Simulation summary

When Cr10WRe (P-1) is calculated with DFT (PBEsol), the longitudinal wave velocity of the polycrystalline aggregate is 6.750 km/s, the transverse wave speed c_T in a polycrystalline solid is 3.604 km/s and the θ_D from elastic constants is 525.3 K.

When CuPtCo (100) (I4mm) (5.3-Å-thick slab) is calculated with DFT (LDA), the net spin moment is 0.72 Bohr magnetons per atom.

We ran DFT (PBEsol) on a neutral ruthenium-on-tungsten antisite defect in RuWTi2 (P4/mmm) (pure-element reservoirs, 32-atom supercell) and found that its E_f is -1.44 eV.

When Ag3Pd4Te (I4/mmm) is calculated with PBEsol+DMFT, the largest long-lived d-shell local moment in the paramagnetic state is 0.019 Bohr magnetons and the largest equal-time local magnetic moment of any d shell is 0.616 Bohr magnetons.

When zirconium substituting for lanthanum in LaF3 (P63/m) (substituted fraction x = 1/12) is calculated with optPBE-vdW, the total spin moment m_s of the cell is 1 Bohr magnetons and the largest local magnetic moment (spin contribution) is 0.574 Bohr magnetons.

When Ga2AuPd2 (100) (P4/mbm) (7.1-Å-thick slab) is calculated with HSE03+SOC, the vacuum work function is 4.64 eV.

We ran DFT (PBEsol) on a neutral oxygen vacancy in ZrY3O (Pm-3m) (pure-element reservoirs, 40-atom supercell) and found that its E_f is 6.18 eV.

We ran DFT (r2SCAN) on silicon substituting for aluminum in AlGa2PAs2 (C2) (substituted fraction x = 1/6) and found that its computed widest gap in the density of states around E_F is 1.479 eV and its computed energy gap between occupied and unoccupied states is 0.000 eV.